Within TPSS, the point defect W_i^{×} in WMo2ReS8 [Pmm2] (24-atom simulation cell, with respect to the elemental phases) (remark: doubtful: it includes the strain energy of another functional's geometry) is found to have a formation energy E_f of 3.99 eV.
The point defect V_Zn^{×} (site 1 of 2) in Sc3Zn2InO8 [Cm] (28-atom simulation cell, with respect to the elemental phases) was studied in DFT (PBEsol), where its formation energy E_f equals 5.85 eV.
The point defect V_Ga^{×} (site 4 of 4) in Ga4Se3S [P3m1] (32-atom simulation cell, with respect to the elemental phases) was studied in MACE-MPA-0+D3(BJ) (machine-learned potential), where its formation energy E_f equals 2.42 eV.
Within PBE+D4, a neutral Be vacancy in Be2Li [Fd-3m] (48-atom cell, Be-rich) (remark: doubtful: it includes the strain energy of another functional's geometry) is found to have a formation energy E_f of 1.36 eV.
The point defect V_O^{×} (site 2 of 3) in NbTi3O8 [Cmmm] (24-atom simulation cell, with respect to the elemental phases) was studied in SevenNet-l3i5 (machine-learned potential), where its formation energy E_f equals 5.06 eV.
Within DFT-LDA, the point defect V_Sb^{×} in SbFeO3 [R3m] (30-atom simulation cell, with respect to the elemental phases) (remark: doubtful: it includes the strain energy of another functional's geometry) is found to have a formation energy E_f of 4.28 eV.
The point defect Cu_i^{×} in zinc blende HfC (32-atom supercell, C-rich conditions) was studied in SevenNet-l3i5 (machine-learned potential), where its formation energy E_f equals -0.30 eV.
Within DFT (PBEsol), a neutral C interstitial in Al3In [I4/mmm] (36-atom cell, In-rich) is found to have a formation energy E_f of 0.99 eV.
A neutral Bi vacancy (site 2 of 2) in Bi2Sb2SeTe5 [Cm] (30-atom cell, from the pure elements) was studied in DFT-LDA (remark: doubtful: it includes the strain energy of another functional's geometry), where its formation energy E_f equals 2.66 eV.
Within revPBE, the point defect H_i^{×} in HfZr3O8 [I-42m] (24-atom simulation cell, with respect to the elemental phases) (remark: doubtful: it includes the strain energy of another functional's geometry) is found to have a formation energy E_f of 3.07 eV.
A neutral Al vacancy (next to 8 Al and 4 Ga) in GaAl [Pm] (32-atom cell, Ga-rich) was studied in PET-OMat-S (machine-learned potential), where its formation energy E_f equals 0.50 eV.
Within rev-vdW-DF2, the point defect Ge_Sb^{×} (site 2 of 2) in GeSb2S4 [R3m] (28-atom simulation cell, with respect to the elemental phases) is found to have a formation energy E_f of -0.12 eV.
Within DFT (r2SCAN), the point defect V_Mn^{×} in FeSi-type MnSi (32-atom supercell, Mn-rich conditions) is found to have a formation energy E_f of 1.85 eV.
Within DFT (PBEsol), the point defect Ge_Si^{×} in Hf2GeSiTe2 [P-4m2] (24-atom simulation cell, with respect to the elemental phases) is found to have a formation energy E_f of 0.09 eV.
Within r²SCAN+rVV10, the point defect W_Mo^{×} in NbWMo2Se8 [P-6m2] (36-atom simulation cell, with respect to the elemental phases) is found to have a formation energy E_f of 0.42 eV.
A neutral O interstitial in GaAl2N3 [Cm] (36-atom cell, from the pure elements) was studied in SevenNet-l3i5+D3(BJ) (machine-learned potential), where its formation energy E_f equals 1.50 eV.
Within PET-OMat-S (machine-learned potential), the point defect V_Fe^{×} (site 1 of 2) in Fe6GaBi [P-6m2] (24-atom simulation cell, with respect to the elemental phases) is found to have a formation energy E_f of 0.60 eV.
A neutral N vacancy (site 3 of 4) in AlBN2 [Cm] (under -0.5% of biaxial strain in the (001) plane (on the ordered crystal's own axes), 32-atom cell, from the pure elements) was studied in DFT (PBE), where its formation energy E_f equals 5.10 eV.
The point defect Mg_Zn^{×} (site 1 of 4) in Mg3Zn5O8 [Cm] (32-atom simulation cell, with respect to the elemental phases) was studied in DFT (PBE), where its formation energy E_f equals -2.40 eV.
The point defect Nb_Hf^{×} in a sheet of HfNbS4 (+1% in-plane biaxial strain, 36-atom supercell, referenced to the pure elements) was studied in DFT-LDA (remark: doubtful: it includes the strain energy of another functional's geometry), where its formation energy E_f equals 1.33 eV.
Within PBE+D3(BJ), a neutral Cu vacancy (site 2 of 2) in Cu2GaAlS4 [I-4] (under +2.25% of biaxial strain in the (001) plane, 32-atom cell, from the pure elements) (remark: doubtful: it includes the strain energy of another functional's geometry) is found to have a formation energy E_f of 0.84 eV.
The point defect V_Cu^{×} in stannite Cu2CdSnTe4 (32-atom simulation cell, with respect to the elemental phases) was studied in DFT (PBE), where its formation energy E_f equals 0.44 eV.
Within DFT (r2SCAN), a neutral Nb-on-Ti antisite in TiNbC2 [R-3m] (28-atom cell, from the pure elements) is found to have a formation energy E_f of 0.73 eV.
The point defect V_O^{×} (site 3 of 3) in MgZn2O3 [Cmc2_1] (24-atom simulation cell, with respect to the elemental phases) was studied in PBE+D3 (remark: doubtful: it includes the strain energy of another functional's geometry), where its formation energy E_f equals 4.26 eV.
Within DFT (PBE), the point defect Sc_Fe^{×} (3-fold site) in ScBiFe2O6 [R3] (40-atom simulation cell, with respect to the elemental phases) is found to have a formation energy E_f of -5.26 eV.
The point defect V_N^{×} (next to 2 Ga and 4 Sc) in Sc4GaAl3N8 [Pm] (32-atom simulation cell, with respect to the elemental phases) was studied in RPBE (remark: doubtful: it includes the strain energy of another functional's geometry), where its formation energy E_f equals 3.26 eV.
A neutral O vacancy (next to 1 Ga) in InGa2AlO6 [Cm] (30-atom cell, from the pure elements) was studied in MACE-MPA-0 (machine-learned potential), where its formation energy E_f equals 4.22 eV.
Within PET-OMat-S (machine-learned potential), the point defect V_Ba^{×} in cubic BaSnO3 [Pm-3m] (35-atom simulation cell, with respect to the elemental phases) is found to have a formation energy E_f of 8.51 eV.
Within DFT (PBE), the point defect V_Li^{×} in rhombohedral LiNbO3 [R3c] (40-atom simulation cell, with respect to the elemental phases) (remark: doubtful: it includes the strain energy of another functional's geometry) is found to have a formation energy E_f of 5.14 eV.
Within PBE+D3, the point defect V_O^{×} (next to 1 Ga) in InGaZnO4 [R3m] ((0001) biaxial strain ε = +0.8% (indexed on the ordered crystal's axes), 28 atoms per cell, elemental reference states) (remark: doubtful: it includes the strain energy of another functional's geometry) is found to have a formation energy E_f of 4.21 eV.
Within DFT (r2SCAN), the point defect V_Al^{×} (site 1 of 3) in h-TiAl2 (36-atom supercell, Ti-rich conditions) is found to have a formation energy E_f of 1.38 eV.
Within MACE-MPA-0 (machine-learned potential), the point defect Al_In^{×} in InBAlAs3 [Imm2] (30-atom simulation cell, with respect to the elemental phases) is found to have a formation energy E_f of -0.70 eV.